Computed values

Within HSE06 on r2SCAN+rVV10 geometries, brookite TiO$_2$ with 2 B substituting for Ti and 1 O vacancy per 8 formula units (lowest arrangement found, stress-free) (remark: the same calculation in r2SCAN+rVV10 missed its lab check; the rutile cell is probably only metastable; the brookite cell is partly reconstructed; these methods wrongly put other TiO2 phases below rutile; the brookite cell's phonons weren't tested) is found to have an energy relative to the rutile phase of -76.9 meV per formula unit.

The reaction [C5H14NSi]* + Ta(NtBu)(NMe2)3 → NMe2* + [C5H14NSi]Ta(NtBu)(NMe2)2* (Ta(NtBu)(NMe2)3 = (tert-butylimido)tris(dimethylamido)tantalum) at a full inhibitor layer of (dimethylamino)trimethylsilane (bound by SiMe3(NMe2) → SiC5H14N* + ½ H2; 1.9 per nm²) on bare (0001) face of ruthenium (1.57 nm² cell) was studied in rev-vdW-DF2//r2SCAN+rVV10 (remark: not checked against measurements; from a constrained structure, not a true saddle), where its transition-state energy (relative to the separated reactants) equals 2.66 eV and its activation barrier (from the adsorbed state) equals 2.83 eV.